The (010) facet of orthorhombic V5Ge (Cmmm) (6.1 Å thick) was studied in optB88-vdW, where its work function equals 5.05 eV.
Within SG4, the (100) surface of Ta8Mo (I4/mmm) (14.7 Å film) (remark: doubtful: it includes the strain energy of another functional's geometry) is found to have a surface formation energy of 2.83 J/m^2.
Ti substituting for Sc (Ti_Sc) in cubic NiRhScY (F-43m) (1 in every 8 substituted) was studied in PBEsol, where its substitution energy E_sub equals 0.71 eV.
C substituting for N (C_N) (site 6 of 8) in orthorhombic ScYN2 (Pmm2) (1 in every 16 substituted) was studied in HSE06 (remark: doubtful: a hybrid seldom loses a moment, so this one has probably kept a false state from its start), where its theoretical largest energy gap near the Fermi level equals 0.231 eV, its theoretical energy separation between the highest filled and lowest empty states equals 0.000 eV, its total magnetization of the cell equals 0.000 μB and its highest spin magnetic moment among all atomic sites equals 0.000 μB.
Within PBEsol, rhombohedral GaBiO3 (R-3) (remark: doubtful: it relaxed to a cell whose proportions differ from the given one's by over 8%) is found to have an elastic constant C13 of 23.10 GPa, an elastic constant C33 of 15.76 GPa, an elastic constant C44 of 21.11 GPa, a ν_H of 0.230, a polycrystalline longitudinal elastic wave velocity v_l of 3.215 km/s and a v_t (polycrystal) of 1.903 km/s.
Within TM, Mg substituting for In (Mg_In) in monoclinic Al3GaIn2Sb6 (P2) (1 in every 4 substituted) is found to have a theoretical largest energy gap near the Fermi level of 0.710 eV and a theoretical energy separation between the highest filled and lowest empty states of 0.000 eV.
Within r²SCAN, hexagonal Al6Pt4Ba (P-6m2) is found to have a lattice constant a of 7.346 angstrom and a c-axis length of 4.130 angstrom.
Sb substituting for As (Sb_As) (site 1 of 2) in tetragonal Al3In2PAs4 (I-4m2) (1 in every 12 substituted) was studied in HSE06 (remark: doubtful: it includes the strain energy of another functional's geometry), where its substitution energy E_sub equals 0.71 eV.
A sheet of SnO2 was studied in r2SCAN+D3(BJ), where its electron affinity χ equals 5.35 eV.
A neutral Zr vacancy (6-fold site) in Zr5GaSn2 (C2/c) (32-atom cell) was studied in r²SCAN, where its average nearest-neighbor outward relaxation at the defect site equals -0.126 angstrom and its largest displacement magnitude among host-lattice atoms equals 0.235 angstrom.
The (010) facet of orthorhombic Al2MgBaSi (Imm2) (9.2 Å thick) was studied in rev-vdW-DF2 (remark: doubtful), where its DOS near E_F (about ±0.2 eV) equals 0.611 states/eV per atom.
Within r2SCAN+rVV10, Ga substituting for Ge (Ga_Ge) in stannite-type CZGS (1 in every 5 substituted) is found to have a substitution energy E_sub of -0.91 eV.
The (11-20) facet of rhombohedral TiZrC2 (R-3m) (4.8 Å thick) was studied in r²SCAN, where its ⟨d_NN⟩ equals 2.169 angstrom, its slab thickness d between the centres of the outermost atoms equals 3.144 angstrom and its shortest interatomic contact equals 2.131 angstrom.
Sc substituting for La (Sc_La) in rhombohedral perovskite CuLaO3 (1 in every 8 substituted) was studied in PET-OMat-S (machine-learned potential), where its substitution energy E_sub equals 1.33 eV.
The (11-20) facet of trigonal Cu2Pt (P-3m1) (8.0 Å thick) was studied in EAM (force field), where its surface formation energy equals 2.30 J/m^2.
A neutral O vacancy (site 1 of 2) in BaSnO3 (P4/mmm) (under -3% of biaxial strain in the (001) plane, 30-atom cell, from the pure elements) was studied in MACE-MPA-0 (machine-learned potential), where its energy of formation equals 3.62 eV.